formula	space group	system	functional	result	measured
LaAu₂BiS₄	P2/m	-	GGA-PBEsol	cell volume per atom 22 Å³/atom	-
GaSnBi	I4mm	-	HSE	calculated band gap Eg 0.0 eV	-
Y₄Pt₄GaSn	P4/mbm	-	r²SCAN	formation energy per atom -1.2 eV per atom	-
InGa6Sb3As4	R3m	-	GGA-PBEsol	formation energy per atom -0.2 eV per atom	-
N-Nb₂O₅	-	(001) in-plane biaxial strain of -2.4%	HSE	conduction-band effective mass 0.77 m_e	Nb2O5 (α): electron mass = 4 m_e (oxygen-deficient, n-type, Seebeck effect)
tetragonal CaTiO₃	I4/mcm	-0.75% [001] uniaxial strain	GGA-PBEsol	energy difference ΔE with respect to the unstrained lattice 0.687 meV atom⁻¹; applied uniaxial stress (σ > 0 for tension) -2.488 GPa	-
Ni₃Ag₂Cu₂	C2/m	-	GGA-PBEsol	cell volume per atom 12 Å³/atom	-
Ag₃TaSSe₃	R3m	-	HSE	formation energy per atom -0.6 eV per atom	-
rutile SnO₂	-	(100) in-plane biaxial strain of -2.25%	DFT-LDA	reciprocal of the direction-averaged inverse hole effective mass 1.627 m_e; energy difference ΔE with respect to the unstrained lattice 7.904 meV atom⁻¹; average in-plane stress (σxx + σyy)/2 (tensile > 0) -4.682 GPa	-
γ-Ge₃N₄	-	(110) in-plane biaxial strain of -2.4%	HSE	mass per unit volume 6.882 g/cm^3; mean nearest-neighbour (NN) spacing 1.883 Å; minimum first-shell distance around N 1.846 Å; distance from N to its farthest first-shell neighbor 1.971 Å; lattice strain perpendicular to the (110) planes 1.160 %	unstrained Ge3N4 (γ, spinel, Fd-3m): density = 6.57 g/cm³
Mg₂HfO₄	C2/m	-	GGA-PBEsol	formation energy per atom -3.1 eV per atom	-
Na₂LiFeH₆	P-3m1	-	PBEsol+SOC	magnetic moment 0.1 μB/atom	-
BeCdSnPbP₄	I-4	-	MACE-MPA-0 (machine-learned potential)	lowest ω_opt(Γ) (< 0 if imaginary) 62.82 cm-1	-
PbMnCdF₆	P312	at the lattice parameters of PbMnZnF₆	rSCAN	conduction-band effective mass 0.62 m_e	-
C6H18N8O6Se2	P-1	-	HSE06+D3(BJ)	calculated minimum direct energy gap 3.810 eV	-
CaIn2Sb	P4/mmm	on the lattice of CaIn2Bi	LAK	average DOS within approximately ±0.2 eV of the Fermi level 0.409 states/eV per atom	-